Within PBEsol, delafossite CuO₂Sc [R3̄m] (+2.4% strain applied along the [0001] axis) is found to have a mean transverse strain of -0.847 %. Within r2SCAN, W2GeSi3 [I41md] (-1% uniaxial strain along [001]) is found to have a mean transverse strain of 0.176 %. Within r2SCAN, V2AlC MAX phase [P63/mmc] (+1% uniaxial strain along [0001]) is found to have a mean transverse strain of -0.237 %. Within rev-vdW-DF2, Ge2Sc2Te5 [P-3m1] (-0.75% uniaxial strain along [0001]) is found to have a mean transverse strain of 0.148 %. Within r2SCAN, C36 Co₂Nb [P6₃/mmc] (+2.4% strain applied along the [11̄00] axis) is found to have a mean transverse strain of -0.646 %. BiLi₄Nb₂O₁₂Ta [R3] (-3% strain applied along the [0001] axis) was studied in PBEsol, where its mean transverse strain equals 0.878 %. Within PBEsol, As₂BaHg₂ [I4/mmm] (+2.4% strain applied along the [110] axis) is found to have a mean transverse strain of -0.748 %. Within r2SCAN, La2Au2GeIn [P3m1] (+3% uniaxial strain along [1-100]) is found to have a mean transverse strain of -1.255 %. Within r2SCAN, Mg2Cd3Te5 [R3m] (-1% uniaxial strain along [0001]) is found to have a mean transverse strain of 0.287 %. Within PBE, Co₃FeNi₃Pt [P4mm] (+1% strain applied along the [001] axis) is found to have a mean transverse strain of -0.351 %. MnSnNP [P3m1] (-1% uniaxial strain along [1-100]) was studied in PBEsol, where its mean transverse strain equals 0.247 %. Within PBE, O₄TiV [I4̄m2] (+0.5% strain applied along the [001] axis) is found to have a mean transverse strain of -0.141 %. HgPb₄Pd [I422] (-2% strain applied along the [001] axis) was studied in r2SCAN, where its mean transverse strain equals 0.853 %. Cd3Zn3S5Se [P3m1] (+2% uniaxial strain along [11-20]) was studied in PBEsol, where its mean transverse strain equals -0.667 %. ordered MoS₀.₅Se₁.₅ [P3m1] (+2.4% strain applied along the [0001] axis) was studied in PBE+D3(BJ), where its mean transverse strain equals -0.105 %. Within PBEsol, BVO4 [I-4] (-0.8% uniaxial strain along [110]) is found to have a mean transverse strain of -0.077 %. Within PBE, TiMoN2 [P-6m2] (+1.2% uniaxial strain along [1-100]) is found to have a mean transverse strain of -0.314 %. N₈Si₃Zr₃ [R3] (+0.8% strain applied along the [0001] axis) was studied in PBE, where its mean transverse strain equals -0.235 %. Within PBEsol, ordered ZnS₀.₅Se₀.₅ [R3m] (-0.8% strain applied along the [0001] axis) is found to have a mean transverse strain of 0.202 %. AlC₅Ta₃Zr [R3m] (-1.5% strain applied along the [0001] axis) was studied in LDA, where its mean transverse strain equals 0.340 %. ordered Sc₀.₅In₀.₂₅Al₀.₂₅N [R3̄m] (-1% strain applied along the [0001] axis) was studied in PBEsol, where its mean transverse strain equals 0.196 %. Within r2SCAN, Ta3Nb5N8 [P3m1] (+1% uniaxial strain along [0001]) is found to have a mean transverse strain of -0.165 %. Within PBEsol, B₅CHf₂Zr₄ [P3m1] (-2% strain applied along the [0001] axis) is found to have a mean transverse strain of 0.687 %. Within PBEsol, GaAlAsSb [R3m] (+1% uniaxial strain along [0001]) is found to have a mean transverse strain of -0.202 %. Within PBEsol, LaMn₂NaO₆ [P4/mmm] (+0.8% strain applied along the [110] axis) (remark: not the ground state) is found to have a mean transverse strain of -0.212 %. Within rev-vdW-DF2, W4SeTe7 [P3m1] (-2% uniaxial strain along [1-100]) is found to have a mean transverse strain of 0.387 %. CaClF [P6₃/mmc] (+0.75% strain applied along the [11̄00] axis) was studied in PBE, where its mean transverse strain equals -0.302 %. ordered MoSe₀.₅Te₁.₅ [P3m1] (+2% strain applied along the [0001] axis) was studied in rVV10, where its mean transverse strain equals -0.159 %. rutile titanium dioxide [P4₂/mnm] (-1.5% strain applied along the [001] axis) was studied in PBEsol, where its mean transverse strain equals 0.509 %. Within PBE, AlAs₃GaIn [P3m1] (+1.5% strain applied along the [112̄0] axis) is found to have a mean transverse strain of -0.335 %. MgO₆PtSr₃ [R3̄c] (-2.4% strain applied along the [11̄00] axis) was studied in PBE, where its mean transverse strain equals 0.643 %. Within PBE, AgCo₇O₈ [R3̄m] (-1.5% strain applied along the [0001] axis) is found to have a mean transverse strain of 0.740 %.